Simulation summary

compound, symmetry, theory, formation energy [eV atom⁻¹]
BiSb, I4mm, r²SCAN+rVV10, 0.01